Simulation summary

[LDA] Cd3Zn2S5 in C2, (100) facet, thickness t = 13.4 Å: ionization potential = 6.0 eV